| compound | theory | remark | κ_AF(100 K) [W/m-K] | κ_AF(150 K) [W/m-K] | κ_AF(200 K) [W/m-K] | κ_AF(250 K) [W/m-K] | κ_AF(400 K) [W/m-K] | κ_AF(500 K) [W/m-K] |
|---|---|---|---|---|---|---|---|---|
| amorphous arsenic-tellurium-selenium (14 at.% As, 74 at.% Te and 12 at.% Se) | r2SCAN+rVV10 | a learned potential made the glass; this method failed its lab check; its conductivities tend to be low | 0.132 | 0.136 | 0.138 | 0.138 | 0.139 | 0.139 |